Q: What does r²SCAN+rVV10 give for PbLu4Se3 (space group Pm-3m)?
A: The modulus of elasticity in shear is 49 GPa and the elastic modulus (E) is 122 GPa.

Task: estimate the r2SCAN meta-GGA result for RbHf2TaN4 (space group P-6m2).
Answer: incompressibility 178 GPa

Task: estimate the r2SCAN meta-GGA result for a neutral O vacancy in Ag4TeO5 (space group C2/c) (O-rich).
Answer: formation enthalpy 1.40 eV

Task: estimate the r²SCAN+rVV10 result for KIr4GaAl2Ge (space group P4/nmm).
Answer: cell volume per atom 16.8 Å^3/atom